Calculated properties

With r2SCAN+rVV10, we obtain for the etch step *IrO + *O → IrO2(g) (the Ir is an adatom, and takes O from the terrace) on Ir(111) whose terrace holds 8.8 O atoms per nm² (1.02 nm² cell) (remark: not checked against measurements; a higher saddle may lie on the way) an activation barrier of 0.36 eV.
Calculations on a B–Te defect pair (B(Si)–Te(Si)) in c-Si (in its lowest form at each charge) with DD-r2SCAN yield a lowest principal value of the elastic dipole (positive if it expands the crystal) (charge +1, Fermi level at the valence band top) of -2.8 eV, a middle principal value of the elastic dipole (positive if it expands the crystal) (charge +1, Fermi level at the valence band top) of -2.8 eV and a highest principal value of the elastic dipole (positive if it expands the crystal) (charge +1, Fermi level at the valence band top) of -0.7 eV.
Calculations on the reaction Al(CH3)2Cl2* + RuCl3* → Ru(CH3)Cl3* + Al(CH3)Cl2* on Al-terminated RuAl(100) with harmonic transition-state theory on RPBE//rev-vdW-DF2 (remark: a bond is so stretched that an adsorbate may be little more than its pieces; the barrier may be far too high, as the path may not begin at the reactant's lowest pose; only an estimate, as no saddle converged) yield a log10 of the forward rate constant in s⁻¹ (200 °C, per site at unit coverages) of 0.4, a log10 of the forward rate constant in s⁻¹ (300 °C, per site at unit coverages) of 2.5 and a log10 of the forward rate constant in s⁻¹ (400 °C, per site at unit coverages) of 3.9.
With r²SCAN, we obtain for an In atom (with a share of the trapped electrons; neighbours O at 2.19, 2.20, 2.23, 2.24 and 2.28 Å; nearest metal Ga at 2.95 Å; 1.85 Å from the defect) at an O vacancy (charge 0; the missing O was bonded to 3 In and 1 Ga; nearest metals Ga at 1.4 Å, In at 1.9 Å, In at 2.2 Å, In at 2.6 Å and Ga at 3.4 Å) in amorphous form of InGaZnO4 (remark: such values missed their lab check, which had only other elements; a learned potential made the glass; the sign means little, as η is near 1) a quadrupole coupling C_Q of ¹¹⁵In of 72 MHz and a field-gradient asymmetry η of 0.85.
With ωB97M-V/C-PCM//B3LYP-D4 with no outer waters and a literature proton hydration energy, we obtain for the aqueous equilibrium [CoF3(H2O)2]⁻ ⇌ [CoF3(OH)]²⁻ + H2O + H⁺ (remark: the same calculation in ωB97M-V/SMD missed its lab check) a pKa at 25 °C of 12.5.
Calculations on Zr-doped tetragonal HfO2 (P42/nmc, 50% cation substitution) with dopants sequentially filling adjacent cation planes perpendicular to the a axis of the polar phase (stress-free, Hf16Zr16O64 cell) with PBEsol (remark: the same calculation in r2SCAN+rVV10 missed its lab check) yield an energy relative to the polar Pca21 phase of 50.6 meV per formula unit.
With rev-vdW-DF2//r2SCAN+rVV10, we obtain for the reaction Ga(HCOO)2* + F* + HCOOH(g) → Ga(HCOO)3* + HF(g) at a top Ga atom (originally bonded to 3 F and 2 O) on fluorinated β-Ga2O3(010), with 11.6 F per nm² (1.37 nm² cell) (remark: not checked against measurements; a state may be metastable; the surface is metastable, as it has a lower form) a reaction energy of the ligand's uptake of 0.17 eV.
Calculations on H2O + Mo(O)2(OH)(OMo(O)2(OH)) → 2 Mo(O)2(OH)2 (aqueous) (undissociated molecules at 1 mol/L in pure water, no explicit solvent) with DLPNO-CCSD(T)/CBS//B3LYP-D4 plus ωB97M-V/SMD solvation (remark: checked against only a few measurements) yield a Gibbs energy of reaction at 25 °C of 15.6 kJ/mol.